Relaxed structures from a DFT study of a free-standing 0.74 nm diameter [001] nanowire of Cu3Al (Pmmn); with the a axis shorter than b, 16 atoms per repeat

They can include metastable forms, forms that only their symmetry keeps from distorting, and reference structures, such as a clean host or a free molecule. Many lattices were held, and may come from another functional.

A wire (4 Al and 12 Cu atoms), relaxed in PBEsol:
16
Lattice="4.4724 0 0 0 18.2 0 0 -9.1 15.7617" pbc="T F F"
Cu 0.728 4.55 5.161
Cu 3.761 2.545 5.259
Cu 3.761 6.555 5.26
Al 2.96 4.55 6.273
Cu 1.497 2.534 6.401
Cu 1.498 6.565 6.402
Cu 3.723 2.39 7.642
Cu 3.723 6.71 7.642
Cu 0.678 4.55 7.713
Cu 2.925 4.55 8.753
Al 1.501 2.431 8.957
Al 1.501 6.669 8.957
Cu 3.764 2.567 10.06
Cu 3.764 6.533 10.06
Cu 0.779 4.55 10.265
Al 2.975 4.55 11.288

A wire (4 Al and 12 Cu atoms), relaxed in r2SCAN:
16
Lattice="4.4724 0 0 0 18.2 0 0 -9.1 15.7617" pbc="T F F"
Cu 3.767 2.533 5.248
Cu 0.718 4.55 5.151
Cu 3.767 6.566 5.248
Al 2.963 4.55 6.259
Cu 1.5 2.536 6.402
Cu 1.5 6.564 6.402
Cu 3.716 2.387 7.65
Cu 0.677 4.55 7.71
Cu 3.716 6.713 7.651
Cu 2.924 4.55 8.754
Al 1.498 2.429 8.956
Al 1.498 6.671 8.956
Cu 3.764 2.567 10.069
Cu 3.764 6.533 10.07
Cu 0.786 4.55 10.275
Al 2.98 4.55 11.292
